Crystal & Symmetry & Functional & Formation energy [eV/atom] \\
\hline
ReB2-type ruthenium diboride & - & DFT (r2SCAN) & -0.30 \\
La4Zn3O9 & Cc, No. 9 & r²SCAN+U & -2.91 \\